First-principles data

HSE06 on r2SCAN+rVV10 geometries predicts that Mg/Ta co-substituted AlN in the layered hexagonal phase, kept flat, with cation-site fractions of 16.7% and 8.33%, respectively (clamped to the wurtzite phase's (0001) plane at -3% biaxial strain, one quasi-random Al36Mg8Ta4N48 cell) (remark: not checked against measurements) has an anion-aligned VBM shift from the wurtzite film of 0.81 eV and a bottom of the conduction band relative to that in the wurtzite film after aligning at the anion sites of -0.42 eV.
HSE06 on r2SCAN+rVV10 geometries predicts that Gd-doped layered hexagonal GaN (16.7% of cation sites, layers held flat) (clamped to the wurtzite phase's (0001) plane at +1% biaxial strain, one quasi-random Ga40Gd8N48 cell) (remark: not checked against measurements; 4f levels left out) has an anion-aligned VBM shift from the wurtzite film of 0.41 eV and a bottom of the conduction band relative to that in the wurtzite film after aligning at the anion sites of 0.10 eV.
HSE06 on r2SCAN+rVV10 geometries gives B-doped layered hexagonal Al<sub>0.67</sub>Sc<sub>0.33</sub>N (16.7% of cation sites, layers held flat) (clamped to the wurtzite phase's (0001) plane at +1% biaxial strain, one quasi-random Al24Sc16B8N48 cell) (remark: not checked against measurements) an anion-aligned VBM shift from the wurtzite film of 0.41 eV and a bottom of the conduction band relative to that in the wurtzite film after aligning at the anion sites of -0.02 eV.
HSE06 on r2SCAN+rVV10 geometries predicts that layered hexagonal (held flat) Al0.67Sc0.33N with Y on 8.33% of the cation sites (clamped to the wurtzite phase's (0001) plane at 0% biaxial strain, one quasi-random Al28Sc16Y4N48 cell) (remark: not checked against measurements) has an anion-aligned VBM shift from the wurtzite film of 1.30 eV and a bottom of the conduction band relative to that in the wurtzite film after aligning at the anion sites of -0.85 eV.
HSE06 on r2SCAN+rVV10 geometries predicts that Mg-doped layered hexagonal ZnO (50% of cation sites, layers held flat) (clamped to the wurtzite phase's (0001) plane at -1% biaxial strain, one quasi-random Zn24Mg24O48 cell) (remark: not checked against measurements) has an anion-aligned VBM shift from the wurtzite film of 0.14 eV and a bottom of the conduction band relative to that in the wurtzite film after aligning at the anion sites of 0.59 eV.
HSE06 on r2SCAN+rVV10 geometries predicts that layered hexagonal (held flat) AlN with Lu on 8.33% of the cation sites (clamped to the wurtzite phase's (0001) plane at +1% biaxial strain, one quasi-random Al44Lu4N48 cell) (remark: not checked against measurements) has an anion-aligned VBM shift from the wurtzite film of 1.39 eV and a bottom of the conduction band relative to that in the wurtzite film after aligning at the anion sites of 0.39 eV.
HSE06 on r2SCAN+rVV10 geometries predicts that layered hexagonal (held flat) GaN with La on 8.33% of the cation sites (clamped to the wurtzite phase's (0001) plane at -1% biaxial strain, one quasi-random Ga44La4N48 cell) (remark: not checked against measurements) has an anion-aligned VBM shift from the wurtzite film of 0.13 eV and a bottom of the conduction band relative to that in the wurtzite film after aligning at the anion sites of -0.21 eV.
HSE06 on r2SCAN+rVV10 geometries predicts that Ga-doped layered hexagonal Al<sub>0.67</sub>Sc<sub>0.33</sub>N (16.7% of cation sites, layers held flat) (clamped to the wurtzite phase's (0001) plane at 0% biaxial strain, one quasi-random Al24Sc16Ga8N48 cell) (remark: not checked against measurements) has an anion-aligned VBM shift from the wurtzite film of 1.33 eV and a bottom of the conduction band relative to that in the wurtzite film after aligning at the anion sites of -0.52 eV.
HSE06 on r2SCAN+rVV10 geometries gives Sc-doped layered hexagonal GaN (50% of cation sites, layers held flat) (clamped to the wurtzite phase's (0001) plane at -2% biaxial strain, one quasi-random Ga24Sc24N48 cell) (remark: not checked against measurements) an anion-aligned VBM shift from the wurtzite film of 1.01 eV and a bottom of the conduction band relative to that in the wurtzite film after aligning at the anion sites of -0.44 eV.
HSE06 on r2SCAN+rVV10 geometries predicts that Sc-doped layered hexagonal GaN (33.3% of cation sites, layers held flat) (clamped to the wurtzite phase's (0001) plane at 0% biaxial strain, one quasi-random Ga32Sc16N48 cell) (remark: not checked against measurements) has an anion-aligned VBM shift from the wurtzite film of 0.82 eV and a bottom of the conduction band relative to that in the wurtzite film after aligning at the anion sites of 0.33 eV.
HSE06 on r2SCAN+rVV10 geometries predicts that layered hexagonal (held flat) AlN with Sc on 25% of the cation sites (clamped to the wurtzite phase's (0001) plane at -3% biaxial strain, one quasi-random Al36Sc12N48 cell) (remark: not checked against measurements) has an anion-aligned VBM shift from the wurtzite film of 1.57 eV and a bottom of the conduction band relative to that in the wurtzite film after aligning at the anion sites of -0.43 eV.
HSE06 on r2SCAN+rVV10 geometries gives Y-doped layered hexagonal Al<sub>0.75</sub>Sc<sub>0.25</sub>N (16.7% of cation sites, layers held flat) (clamped to the wurtzite phase's (0001) plane at +2% biaxial strain, one quasi-random Al28Sc12Y8N48 cell) (remark: not checked against measurements) an anion-aligned VBM shift from the wurtzite film of 0.99 eV and a bottom of the conduction band relative to that in the wurtzite film after aligning at the anion sites of -0.50 eV.